Simulation summary

- clean W(110), reaction Hf(NMe2)4 → C8H23HfN4* + H* (by C-H scission; Hf(NMe2)4 = tetrakis(dimethylamido)hafnium) at a full inhibitor layer of benzaldehyde (bound by benzaldehyde → C7H5O* + ½ H2; 2.0 per nm²), less one molecule per cell,, cell footprint 1.48 nm², gas pressure set to 10 Pa: transition-state theory on rev-vdW-DF2//r2SCAN+rVV10 (remark: not checked against measurements; with estimated vibrations) Arrhenius E_a of the reaction from the adsorbed state at 250 °C 0.69 eV, log10 of the first-order rate constant for reaction of the adsorbed species, in s⁻¹, at 250 °C 6.5, log10(k_rev/s⁻¹) at 250 °C -0.3, log10 of the reactive sticking coefficient at 250 °C 0.0
- breakup of surface-bound Ti(N(CH3)2)Cl2 into TiCl2 and N(CH3)2 adsorbates on aluminum-terminated gamma-TiAl(110): r2SCAN+rVV10//rev-vdW-DF2 (remark: the same calculation in rev-vdW-DF2 missed its lab check; the energy of spin polarization is rev-vdW-DF2's; the slab's lower magnetic state isn't used) reaction barrier measured from the adsorbed reactant 1.08 eV